{"compound": "clean TiN(100)", "system": "C atom (bonded to 3 H and Si; one of 3 alike) of intact adsorbed SiMe3(OMe), adsorbed at an areal density of 0.86/nm²", "method": "PBEsol ΔSCF on r2SCAN+rVV10 geometries", "remark": "not checked against measurements; the hole is probably overscreened in this small cell", "core-level C 1s binding-energy shift (relative to C bonded to 3 H and Si in gaseous SiMe3(OMe), after adding the adsorbate-free surface's work function) [eV]": -1.39}
{"compound": "amorphous In-Ga-Zn oxide (In:Ga:Zn = 5:1:3)", "system": "O atom (bonded to 4 In at 2.15 to 2.22 Å) (the highest in coupling of 3 such), defect-free, quenched sample 1", "method": "r2SCAN with semicore states", "remark": "such values missed their lab check; a learned potential made the glass", "quadrupole coupling C_Q of ¹⁷O [MHz]": 2.62}
{"compound": "trisilylamine adsorbed on fluorinated monoclinic HfO2(001), with 7.6 bridging F per nm²", "system": "molecular adsorption, coverage 0.95 nm⁻²", "method": "RPBE-D3//r2SCAN+rVV10", "remark": "not checked against measurements; one of several forms of this termination; the surface is metastable, as it has a lower form; at best metastable, as a reacted form is lower in r2SCAN+rVV10", "adsorption energy (negative if bound) [eV]": -0.77}
{"compound": "amorphous indium gallium zinc oxide with an atomic ratio of In:Ga:Zn = 1:3:2", "system": "Zn atom (bonded to 4 O; 2.28 Å from the defect) at interstitial H (charge -1; as a hydroxyl; nearest metals Zn at 2.3 Å, Ga at 2.4 Å, Ga at 2.4 Å, In at 2.8 Å and In at 3.2 Å)", "method": "r2SCAN meta-GGA", "remark": "such values missed their lab check; a learned potential made the glass; metals trap two of the electrons, and in HSE06 such forms are almost never as stable as charge +1; includes a lasting rearrangement of the glass", "quadrupole coupling C_Q of ⁶⁷Zn [MHz]": -26.6, "field-gradient asymmetry η": 0.83}